DFT results

Crystal & Symmetry & System & Functional & Calculated electronic band gap [eV] \\
\hline
Ta4Mo3 & R-3m & (0001) surface, 19.6 Å film & HSE03 & 0.0 \\
ordered SrMg$_{0.25}$Zn$_{0.75}$ & I4/mmm & - & HSE06 & 0.0 \\
ordered Mg$_{0.5}$Zn$_{0.5}$Te & Pmn2$_{1}$ & - & HSE06 & 2.6 \\
Al$_{5}$Ir$_{4}$Ti(110) surface & P4/mmm & film 8.3 angstroms in thickness & r2SCAN+SOC & 0.0 \\
Bi$_{3}$AsTe$_{3}$ & P2$_{1}$/m & - & PBEsol & 0.0 \\
SnHfS$_{4}$ & Pmc2$_{1}$ & - & r2SCAN+D3(BJ) & 0.5 \\
Zn$_{3}$Zr$_{2}$Hf(110) surface & P4/mmm & film 7.0 angstroms in thickness & HSE06 & 0.0 \\
Ag$_{3}$Co$_{4}$Ir(11$\bar{2}$0) surface & P3m1 & film 5.3 angstroms in thickness & r2SCAN & 0.0 \\
Ir2In3 & - & (0001) film, about 11 Å thick, with Cd for the outermost In & PBEsol & 0.0 \\
In4Ga2Sb5P & C2 & - & LDA & 0.0 \\
hexagonal YH$_{3}$O$_{3}$(0001) surface & P6$_{3}$/m & film 3.5 angstroms in thickness & HSE06 & 6.0 \\
TiZr$_{2}$S$_{3}$Se$_{3}$ & R3 & - & HSE06+D3 & 0.9 \\